First-principles data

- CdGePAs(010) in Cc, No. 9, d$_{slab}$ = 4.1 Å: GGA-PBEsol ionization energy 5.47 eV
- Cd$_3$HgS$_2$Te$_2$(11-20) in P3m1, No. 156, d$_{slab}$ = 10.9 Å: r²SCAN ionization energy 5.45 eV
- SnGe$_2$(001) in I4$_1$/amd, No. 141, 4.5 Å thick hydrogen-passivated film: r²SCAN ionization energy 5.38 eV
- SrMg2As2 in P-3m1, (10-11) surface, 6.8 Å film: rSCAN ionization energy 4.10 eV
- BaPb2C2O6F2 in R-3m, sheet, 2 layers: HSE ionization energy 5.93 eV
- Al2MoO6 in P42/mnm, (001) surface, 8.6 Å film: r²SCAN ionization energy 5.59 eV
- RuTlTeO$_6$(11-20) in P312, No. 149, d$_{slab}$ = 7.9 Å: HISS ionization energy 6.89 eV
- Hf$_2$ZrSnS$_8$ in C2/m, No. 12, sheet, N = 2 layers: HSE06+D3(BJ) ionization energy 7.20 eV
- GaAl2PSb2 in Cm, (010) surface, 6.3 Å film: HSEsol ionization energy 5.50 eV
- SnF$_3$(001) in Fm-3m, No. 225, d$_{slab}$ = 13.0 Å: HSEsol ionization energy 8.46 eV
- InAlSe$_3$, sheet: LDA (remark: doubtful) ionization energy 6.38 eV
- CsRbTlSb in Imm2, (100) surface, 9.2 Å film: MS-B86bl ionization energy 1.99 eV
- Mg$_2$CdHgTe$_4$(11-20) in P3m1, No. 156, d$_{slab}$ = 9.2 Å: r²SCAN ionization energy 5.69 eV
- Rb$_3$CrH$_6$(110) in Fm-3m, No. 225, d$_{slab}$ = 6.2 Å: r²SCAN+rVV10 ionization energy 3.43 eV
- SrMnF$_6$(11-20) in R-3m, No. 166, d$_{slab}$ = 3.6 Å: GGA-PBEsol ionization energy 7.81 eV
- ilmenite-type ZnSnO3 in R-3, (11-20) surface, 5.3 Å film: GGA-PBEsol ionization energy 6.92 eV
- CdHg$_2$Zn$_2$Se$_5$(100) in I-4m2, No. 119, d$_{slab}$ = 4.2 Å: r²SCAN+D4 ionization energy 5.59 eV
- ScSeS(001) in C2/m, No. 12, d$_{slab}$ = 15.1 Å: HSE ionization energy 5.61 eV
- Pb2SnS3 in Imm2, (100) surface, 8.3 Å film: TASK ionization energy 4.60 eV
- HgZnO2 in I-42d, (110) surface, 5.3 Å film: vdW-DF3-opt1 ionization energy 6.34 eV
- GeSi$_2$(110) in I4$_1$/amd, No. 141, 9.6 Å thick hydrogen-passivated film: HISS ionization energy 5.59 eV
- Mg2HgZn2Se5 in I-4m2, (100) surface, 8.3 Å film: r²SCAN ionization energy 5.74 eV
- In3Ga2AsSb4 in Cm, (010) surface, 8.9 Å film: GGA-PBEsol ionization energy 4.64 eV
- Ga2SeS in R3m, sheet, 1 layer: r²SCAN+D3(BJ) (remark: doubtful) ionization energy 6.16 eV